We ran transition-state theory on RPBE with r2SCAN+rVV10's prefactor on a single Cu adatom at a B-type step on Cu(111) with 50% Ta in the edge row, at every other site (remark: the same calculation in r2SCAN+rVV10 missed its lab check on barriers; the adatom is metastable, as it's lower once it enters or rearranges the surface; the added element's arrangement is assumed; only a scale, as the barrier is under 3 kT) and found that its on-terrace surface-diffusion hopping rate per path at 25 °C is 5.1e+11 s⁻¹, its on-terrace surface-diffusion hopping rate per path at 100 °C is 6.8e+11 s⁻¹, its on-terrace surface-diffusion hopping rate per path at 250 °C is 9.3e+11 s⁻¹ and its on-terrace surface-diffusion hopping rate per path at 400 °C is 1.1e+12 s⁻¹.
When Co/Rh(111) (single adatom, B step, triangular microfacet) is calculated with transition-state theory on RPBE with PBEsol's prefactor (remark: the same calculation in r2SCAN+rVV10 missed its lab check on barriers), the on-terrace surface-diffusion hopping rate per path at 25 °C is 1.8e+09 s⁻¹, the on-terrace surface-diffusion hopping rate per path at 100 °C is 8e+09 s⁻¹, the on-terrace surface-diffusion hopping rate per path at 250 °C is 4.4e+10 s⁻¹ and the on-terrace surface-diffusion hopping rate per path at 400 °C is 1.1e+11 s⁻¹.
When a single Ru adatom at a B step (with a triangular microfacet) of Ir(111) is calculated with transition-state theory on PBEsol with r2SCAN+rVV10's prefactor (remark: the same calculation in r2SCAN+rVV10 missed its lab check on barriers; functionals disagree on its spin), the on-terrace surface-diffusion hopping rate per path at 25 °C is 1.2e+06 s⁻¹, the on-terrace surface-diffusion hopping rate per path at 100 °C is 2.3e+07 s⁻¹, the on-terrace surface-diffusion hopping rate per path at 250 °C is 6.1e+08 s⁻¹ and the on-terrace surface-diffusion hopping rate per path at 400 °C is 3.8e+09 s⁻¹.